DFT results

[r2SCAN+rVV10] Rb2C6O4Br2·2H2O (P21/c, monoclinic), (101) slab, terminated by Rb (out of RbC2O2H) over Br, half a layer of H, O, C, C2O2H (out of RbC2O2H), RbC2O2H, C, O, Br, 2 H, Br, O, C, RbC2O2H and RbC2O2H, from the bulk band edges: ionisation energy = 4.60 eV
[r²SCAN] BaNbF7 (P21/m, monoclinic), (10-1) slab, terminated by F over 2 F, from the bulk band edges: ionisation energy = 9.68 eV
[r²SCAN] Sr2ScNbO6 (P21/c, monoclinic), (001) slab, terminated by Sr2O2 over 2 O, from the bulk band edges: ionisation energy = 4.31 eV
[r2SCAN+rVV10] MgAl2Te4 (I-4, tetragonal), (100) slab, terminated by Te over half a layer of Te and MgAl2, from the bulk band edges: ionisation energy = 6.46 eV